First-principles data

Compound & Space group & Case & Theory & Remark & Result \\
\hline
CsRbH$_{2}$I$_{4}$ & I422 & - & vdW-DF3-opt2 & without LO-TO splitting & highest-frequency Γ mode without LO–TO splitting 802 cm-1 \\
VTiCN & R3m & at 2.5 GPa & HISS & - & calculated electronic band gap 0.00 eV \\
Ga2Al3P4As & Imm2 & - & r2SCAN & - & V/N 20.9 Å³ per atom \\
Sc$_{4}$InN$_{5}$ & Immm & - & r2SCAN & - & CBM effective mass 0.34 m0 \\